Si(111) with one H on each top Si atom, etch step (*Si)Si(OH)3 + HF(g) → *SiH + SiF(OH)3(g) (HF breaking the last Si-Si back bond; once the site has reacted with 2 H2O), 1.15 nm² slab cell by transition-state theory on RPBE//r²SCAN+rVV10 (remark: r2SCAN+rVV10 missed its lab check on barriers) => common logarithm of the reaction frequency per free site in s⁻¹ at 25 °C, gas supplied at 1 Torr -21.9, common logarithm of the reaction frequency per free site in s⁻¹ at 250 °C, gas supplied at 1 Torr -11.5, common logarithm of the reaction frequency per free site in s⁻¹ at 600 °C, gas supplied at 1 Torr -5.9, log10 of the rate coefficient in s⁻¹ for crossing the activation barrier from the adsorbed state, 25 °C -15.9, log10 of the rate coefficient in s⁻¹ for crossing the activation barrier from the adsorbed state, 250 °C -3.8